We ran r2SCAN on Ba₂Mg₄AgGe₃ (P-4m2) and found that its mean interband ε″ (800–2500 nm) is 17.

When CaNi₄P₃ (P4/mmm) is calculated with r2SCAN, the mean interband ε″ (800–2500 nm) is 24.

When Ti₂CoGe₂ (C2/m) is calculated with r2SCAN, the mean interband ε″ (800–2500 nm) is 36.

When La₂Ni₂Ge₂C (C2/m) is calculated with r2SCAN, the mean interband ε″ (800–2500 nm) is 29.

When CaLaRh₂As₂ (Imm2) is calculated with r2SCAN, the mean interband ε″ (800–2500 nm) is 27.

When MgZrAl₂ (P4/mmm) is calculated with r2SCAN, the mean interband ε″ (800–2500 nm) is 18.

When Y3Zn3Ge2 (Cmcm) is calculated with r2SCAN, the mean interband ε″ (800–2500 nm) is 25.

We ran r2SCAN on Sc₄RuAl₃ (P4/mmm) and found that its mean interband ε″ (800–2500 nm) is 20.

When MnGaGe (I4/mmm) is calculated with r2SCAN, the mean interband ε″ (800–2500 nm) is 21.

We ran r2SCAN+rVV10 on PdV₂Se₂S₄ (C2/m) and found that its mean interband ε″ (800–2500 nm) is 11.

When CoCrS₂ (P-4m2) is calculated with r2SCAN+rVV10, the mean interband ε″ (800–2500 nm) is 7.9.

When BaAuSn2 (C2/c) is calculated with r2SCAN, the mean interband ε″ (800–2500 nm) is 27.